First-principles data

formula & space group & case & method & result \\
\hline
ordered In$_{0.5}$Ga$_{0.5}$P$_{0.75}$As$_{0.25}$(11$\bar{2}$0) slab & P3m1 & 10.1 Å film & HISS & calculated lowest direct band-gap energy E$_{dir}$ 2.238 eV \\
ZrNbNO3 & P21 & - & MACE-MPA-0 (machine-learned potential) & formation energy -2.6 eV/atom \\